DFT results

compound, space group, functional, result
Ta2Nb, I4/mmm, LDA, N(E) within ~0.2 eV of EF 1.351 states/eV per atom; average Fermi velocity 4.997 10⁵ m/s; polycrystalline shear modulus in the Voigt-Reuss-Hill approximation 56.75 GPa; Young's modulus (Voigt–Reuss–Hill average) 156.2 GPa; elastic modulus C11 297.8 GPa; elastic modulus C12 164.1 GPa
monoclinic HfZr3S2Se4Te2, "Cm, No. 8", r2SCAN+D3(BJ), maximum zone-centre vibrational frequency of the computational cell 299.3 cm-1; mixing energy relative to Zr2SSe2Te and Hf2SSe2Te in the Pm structure 1.190 meV/atom